First-principles data

1. oxidation of the Si-Si linkage in SiH2(SiH3)-SiH3 (a molecular model of silicon) in aqueous media with H2O2 as the oxidant, 1 further explicit water, etchant at 1 mol/L, an alternative to the lowest path found, one-step oxidation: LC-ωPBE-D3(BJ)/SMD//B3LYP-D4 (remark: this method missed its lab check) Gibbs energy barrier at 25 °C (largest rise from the reactants or any minimum reached first) 158.7 kJ/mol
2. reaction CoO(EtCp)* → CoO* + (EtCp)* on Co(0001): r2SCAN+rVV10//rev-vdW-DF2 (remark: the same calculation in rev-vdW-DF2 missed its lab check; the saddle has no imaginary mode on a rigid slab; its magnetic state may differ from rev-vdW-DF2's; the barrier may be far too high, as the path may not begin at the reactant's lowest pose) activation barrier from the adsorbed reactant 0.93 eV
3. Ca+Ge co-substituted rocksalt GaN (cation-site fractions: 4.17% Ca, 4.17% Ge), stress-free, one quasi-random Ga44Ca2Ge2N48 cell: DFT (PBEsol) (remark: not checked against measurements) lattice constant a 4.248 Å
4. wurtzite ZnO (P63mc), interstitial Fe, charge +2, 4 unpaired electrons, no free-carrier scattering, averaged over directions: PBEsol (partly with r2SCAN force constants) + T-matrix and Boltzmann transport (remark: the same calculation in r2SCAN missed its lab check on dopants that give free carriers; the defect's scattering is probably a little low; leaves out scattering by the defect's spin or reorientation; sensitive to a small gap between the defect's levels) lattice thermal conductivity at 300 K (1e17 defects/cm³) 46.3 W/(m K), lattice thermal conductivity at 300 K (1e18 defects/cm³) 45.7 W/(m K), lattice thermal conductivity at 300 K (1e19 defects/cm³) 41.7 W/(m K), lattice thermal conductivity at 300 K (1e20 defects/cm³) 26.8 W/(m K), lattice thermal conductivity at 300 K (1e21 defects/cm³) 10.4 W/(m K)